Simulation summary

Crystal, System, Method, Remark, Initial-state Zn 1s binding-energy shift (relative to its element's mean in the defect-free film) [eV], Initial-state Zn 1s binding-energy shift (relative to the same atom without the defect) [eV]
amorphous InGaZnO4 quenched at 270 K/ps, "Zn atom (bonded to 5 O; 3.48 Å from the defect) at interstitial H (charge +1; as a hydroxyl; nearest metals Zn at 2.5 Å, In at 2.8 Å, In at 2.8 Å, Ga at 3.0 Å and In at 3.1 Å)", DFT (r2SCAN), "not checked against measurements; a learned potential made the glass; without the cell's charged background, about 0.2 eV higher per unit of positive charge; with the core hole its sign may differ", -0.09, 0.09